[r²SCAN+rVV10] orthorhombic RaLaCuTe₃ (Cmcm, no. 63): mean Ra Bader volume = 32.7 Å3, mean La Bader volume = 22.8 Å3, mean Cu Bader volume = 17.2 Å3, mean Te Bader volume = 44.0 Å3
[r²SCAN+U] cubic Cs₂NaNpF₆ (Fm3̄m, no. 225): electric field gradient Vzz at Cs = 0.33 ×10²¹ V/m², Cs-site field-gradient asymmetry parameter = 0.00, magnitude of the Cs quadrupole coupling constant = 0.027 MHz, highest-frequency Cs NQR line = 0.006 MHz, electric field gradient Vzz at Na = 0.046 ×10²¹ V/m², Na-site field-gradient asymmetry parameter = 0.00